DFT results

silver dicyanamide in Pnma, -3% axial strain along [001] at fixed cross-section by B1WC -> calculated E_gap 4.86 eV